Computed values

Formula  Theory  Remark  Result
amorphous In20Te80  r2SCAN+rVV10  a learned potential made the glass  harmonic heat capacity (500 K) 0.198 J/(g K); harmonic heat capacity (600 K) 0.198 J/(g K)
amorphous B60C17N15H8 (2.468 g/cm3)  r2SCAN+rVV10  a learned potential made the glass  harmonic heat capacity (500 K) 1.55 J/(g K); harmonic heat capacity (600 K) 1.72 J/(g K)
amorphous 71SnO2–16WO3–13MgO (mol%)  r2SCAN+rVV10  a learned potential made the glass  harmonic heat capacity (100 K) 0.157 J/(g K); harmonic heat capacity (150 K) 0.235 J/(g K); harmonic heat capacity (200 K) 0.296 J/(g K); harmonic heat capacity (250 K) 0.342 J/(g K); harmonic heat capacity (300 K) 0.377 J/(g K); harmonic heat capacity (400 K) 0.422 J/(g K)
amorphous Ga21Te79  r2SCAN+rVV10  a learned potential made the glass  harmonic heat capacity (500 K) 0.214 J/(g K); harmonic heat capacity (600 K) 0.214 J/(g K)
amorphous Si48Se29Te23  r2SCAN+rVV10  a learned potential made the glass  harmonic heat capacity (500 K) 0.362 J/(g K); harmonic heat capacity (600 K) 0.367 J/(g K)
amorphous Hf85Al15 oxide  r2SCAN+rVV10  a learned potential made the glass  harmonic heat capacity (500 K) 0.345 J/(g K); harmonic heat capacity (600 K) 0.358 J/(g K)
amorphous 49.3La2O3–28.4SiO2–22.4ZrO2 (mol%)  r2SCAN+rVV10  a learned potential made the glass  harmonic heat capacity (500 K) 0.436 J/(g K); harmonic heat capacity (600 K) 0.449 J/(g K)
amorphous 87.6SiO2–6.7B2O3–5.6Al2O3 (mol%)  r2SCAN+rVV10  a learned potential made the glass; the cells have voids  harmonic heat capacity (500 K) 0.995 J/(g K); harmonic heat capacity (600 K) 1.06 J/(g K)
amorphous In64Zn22Sn14 oxide  r2SCAN+rVV10  a learned potential made the glass  harmonic heat capacity (500 K) 0.438 J/(g K); harmonic heat capacity (600 K) 0.450 J/(g K)
amorphous 78.7HfO2–12.4Al2O3–9ZrO2 (mol%)  r2SCAN+rVV10  a learned potential made the glass  harmonic heat capacity (500 K) 0.378 J/(g K); harmonic heat capacity (600 K) 0.392 J/(g K)
amorphous Ni76Si13Cu11  r2SCAN  a learned potential made the glass; some cells are partly ordered  harmonic heat capacity (500 K) 0.437 J/(g K); harmonic heat capacity (600 K) 0.442 J/(g K)
amorphous Si70Al30 oxynitride with 32% N  r2SCAN+rVV10  a learned potential made the glass  harmonic heat capacity (100 K) 0.217 J/(g K); harmonic heat capacity (150 K) 0.376 J/(g K); harmonic heat capacity (200 K) 0.515 J/(g K); harmonic heat capacity (250 K) 0.634 J/(g K); harmonic heat capacity (300 K) 0.733 J/(g K); harmonic heat capacity (400 K) 0.880 J/(g K)